Calculated properties

At the r2SCAN meta-GGA level, an O vacancy near the interface of amorphous SiO2 on amorphous InGaZnO4 (1.3 Å into the amorphous InGaZnO4 from interface 1) (remark: one site in one model; one charge is only metastable; a lower structure may be missing; the same calculation in HSE06 missed its lab check) shows a (+2/+1) charge transition level above the VBM of amorphous InGaZnO4 of 2.52 eV.